{"formula": "monoclinic AgSnTe3", "sg": "C2/m, No. 12", "xc": "r²SCAN+rVV10", "wavelength (dip in reflectance) [nm]": 420, "reflectance (dip in reflectance) [%]": 38}
{"formula": "PuTa3O10", "sg": "Fddd", "xc": "r2SCAN", "nearest neighbours (Pu–O) [Å]": 1.82, "nearest neighbours (Ta–O) [Å]": 1.83}
{"formula": "orthorhombic Ti2RhIr5", "sg": "Amm2, No. 38", "xc": "r2SCAN", "volume [Å³/atom]": 14}
{"formula": "monoclinic TlHgInCl4", "sg": "C2/m, No. 12", "xc": "r²SCAN+rVV10", "electrons per atom (filled shells, Tl 6s)": 2.0, "band centre from the valence band top (filled shells, Tl 6s) [eV]": -3.78, "electrons per atom (filled shells, Tl 6p)": 0.7, "electrons per atom (filled shells, Hg 5d)": 10, "band centre from the valence band top (filled shells, Hg 5d) [eV]": -4.52, "electrons per atom (filled shells, In 5s)": 0.8}
{"formula": "cubic BaLaMnH6", "sg": "F-43m, No. 216", "xc": "r2SCAN", "highest NQR line (H) [MHz]": 0.034}
{"formula": "rhombohedral SrSnF6", "sg": "R-3, No. 148", "xc": "r²SCAN shifted to the HSE06 gap", "onset of direct absorption at 1 per μm [eV]": 7.69, "calculated onset above band gap [eV]": 0.09, "onset of direct absorption at 10 per μm [eV]": 8.34, "direct absorption at 589 nm [per μm]": 0.00, "efficiency of an ideal solar cell 0.5 μm thick by direct absorption [%]": 0.0}
{"formula": "Sr4GaON3", "sg": "Pbca", "xc": "r2SCAN", "electrons per atom (filled shells, N 2p)": 4.6, "band centre from the valence band top (filled shells, N 2p) [eV]": -1.55}
{"formula": "AgHg2RhF8", "sg": "P2/m", "xc": "r²SCAN + spin-orbit coupling", "r2SCAN gap with the coupling [eV]": 0.59}